{"compound": "amorphous InGaZnO4", "system": "Zn atom (neighbours O at 1.85, 1.92, 2.11 and 2.16 Å; nearest metal Ga at 2.82 Å; 2.77 Å from the defect) at an O vacancy (charge +1; the missing O was bonded to 1 Ga and 3 Zn; nearest metals Ga at 1.6 Å, Zn at 2.0 Å, Zn at 2.7 Å, Zn at 2.8 Å and Ga at 3.6 Å)", "method": "HSE06 on r2SCAN geometries", "remark": "a learned potential made the glass; this form is never the stable one in HSE06", "site-projected s spin magnetisation (PAW sphere) [electrons]": -0.001, "spin-up minus spin-down p occupancy of the atom's PAW sphere [electrons]": 0.000, "on-site d spin population (PAW sphere) [electrons]": 0.002}